Simulation summary

Task: estimate the DD-PBE0 on HSE06 geometries result for a Cu-for-Ti substitution in anatase (titanium dioxide) (charge 0, spin 3/2, about C2v symmetry, nucleus: Cu with 6 O at 1.96 to 2.02 Å, part of the defect and with the most spin) (remark: transition-metal guests' couplings missed their lab check; a lower, rearranged state exists; much of the isotropic part may be the PAW potential's error; the orbital term is left out, and may be large).
Answer: Fermi contact contribution to the ⁶³Cu hyperfine coupling -178 MHz

Q: What does DD-PBE0 on HSE06 geometries give for a Cu-for-Zr substitution in monoclinic zirconia (P2₁/c, No. 14) (charge +2, spin 3/2, about C1 symmetry, nucleus: Cu with 4 O at 1.80 to 1.84 Å, part of the defect, 1.84 Å from the atom with the most spin) (remark: transition-metal guests' couplings missed their lab check; a lower, rearranged state exists; the ground state is unsure)?
A: The Fermi contact contribution to the ⁶³Cu hyperfine coupling is -32.0 MHz and the dipolar ⁶³Cu hyperfine coupling A_dip (A∥ = A_iso + 2A_dip) is 6.10 MHz.

Q: What does PBEsol on HSE06 geometries give for a H interstitial paired with a Cu-for-Zn substitution in wurtzite zinc oxide (P6₃mc, No. 186) (charge +1, spin 1/2, about Cs symmetry, nucleus: Cu with 3 O at 1.84 to 1.90 Å and 1 H at 1.99 Å, part of the defect and with the most spin) (remark: transition-metal guests' couplings missed their lab check; much of the isotropic part may be the PAW potential's error; the orbital term is left out, and may be large)?
A: The Fermi contact contribution to the ⁶³Cu hyperfine coupling is -94.8 MHz.